Simulation summary

At the r2SCAN+D3(BJ)-ATM level, C at the N position (CN) (site 1 of 2) in trigonal As1 In3 N2 (No. 156) (1 out of 8) shows a density of states within about 0.4 eV of the Fermi level of 0.108 states/eV per atom.